1. amorphous SiO₂ slab with 2.1 –OSiMe3/nm² and 2.1 OH/nm² on its surface, O atom (in C3H6O; bonded to C, and to Si of the surface) of reacted acetone (turned into C4H9O (with CH3 from the slab, on Si)), coverage = 0.69/nm2: HSE06 ΔSCF on r²SCAN+rVV10 geometries (remark: its lab check passed, but had no case like this; one small patch, and a learned potential made the glass; the surface is metastable, as it has a lower form; other products may be lower) EB(O 1s) (adsorbate-free surface E_vac = 0, calibrated to one experimental line) 536.42 eV, EB(O 1s) − EB(substrate O 1s) -1.12 eV